Computed values

clean anatase TiO2(101), etch step NF3(g) → F (on 1 Ti) + F (on 2 Ti) + NF (on 1 O), which frees NOF (NF3 breaking its N-F bond), cell area 1.16 nm²; rev-vdW-DF2//r2SCAN+rVV10 (remark: not checked against measurements); ΔE_ads before reaction (negative if bound): -0.30 eV; energy of the product relative to the separated reactants: -3.68 eV